Computed values

Formula & Space group & Method & Remark & ΔH$_{mix}$ relative to Sc$_2$Ga$_2$SiO$_8$ (C2/m) and Sc$_2$Al$_2$SiO$_8$ (C2/m) [meV per atom] \\
\hline
Sc$_2$AlGaSiO$_8$ & Cm, no. 8 & RPBE & doubtful: it includes the strain energy of another functional's geometry & 2.951 \\